According to CCSD(T)//ωB97X-D3(BJ), the gas-phase dissociative ionization e⁻ + SeMe(SiH3) → SeMe⁺ + SiH3 + 2 e⁻ (remark: not checked against measurements) has a thermochemical threshold energy at 0 K of 11.96 eV.
According to transition-state theory on rev-vdW-DF2//r²SCAN+rVV10, the etch step (*Ge)(*GeCl)(*Si)SiCl + HCl(g) → (*GeCl)(*Si)SiCl2 + *GeH (HCl breaking the Si-Ge back bond) on Si0.5Ge0.5(100)-(2×1) with its dimer atoms each bearing one Cl (surface unit cell of 1.22 nm²) (remark: r2SCAN+rVV10 missed its lab check on barriers; one random arrangement of the alloy) has a log10 of the rate of crossing the barrier in s⁻¹ (from the gas at 1 Torr, per free site, 25 °C) of -19.8, a log10 of the rate of crossing the barrier in s⁻¹ (from the gas at 1 Torr, per free site, 250 °C) of -10.1, a log10 of the rate of crossing the barrier in s⁻¹ (from the gas at 1 Torr, per free site, 600 °C) of -4.8 and a log10 of the rate constant of crossing the barrier in s⁻¹ (from the adsorbed state, 25 °C) of -13.0.
At the DFT-PBEsol level, a single Mo adatom on Ru(0001) with a quarter monolayer of C (remark: not checked against measurements; the added element's arrangement is assumed) shows a hopping diffusion barrier in the easiest direction of 0.582 eV.
At the scalar-relativistic r²SCAN level, an isolated pair of neutral Ar and Ti atoms (lowest electronic state found, spin-unrestricted) shows an expectation value of S² (1.1 Å apart) of 12, an expectation value of S² (1.2 Å apart) of 2.07, an expectation value of S² (1.3 Å apart) of 2.05, an expectation value of S² (1.4 Å apart) of 2.05, an expectation value of S² (1.5 Å apart) of 2.05 and an expectation value of S² (1.6 Å apart) of 2.06.